formula, space group, system, theory, remark, result, measured
TeO2, P2_12_12_1, "Ni_Te center, 25% Ni-doped", B3LYP, -, theoretical largest energy gap near the Fermi level 2.320 eV; theoretical ε(lowest unoccupied) − ε(highest occupied) 2.320 eV; cell spin magnetic moment 2 μB; maximum local spin moment 1.692 μB, undoped TeO2 (P41212): optical gap 3.5 eV
TlRuTeO6, P312, "(11-20) surface plane, d_slab = 10.5 Å", HSE06 hybrid DFT, doubtful: it includes the strain energy of another functional's geometry, γ_surf 0.71 J m⁻², -
Al10Cu2MoW3, P4/mmm, "Pb_Al center (next to 6 Al, 2 Cu, 1 Mo and 3 W), on 1 of 20 sublattice sites", SOGGA, doubtful: it includes the strain energy of another functional's geometry, substitutional energy 2.42 eV, -
Ga3MnLa3Ge2, P-62m, "(10-10) surface plane, d_slab = 18.7 Å", GGA-PBEsol, not the ground state, mean distance to the closest neighbouring atom 2.765 angstrom; distance between the top and bottom atomic planes of the slab 17.28 angstrom; minimum nearest-neighbour distance 2.661 angstrom, -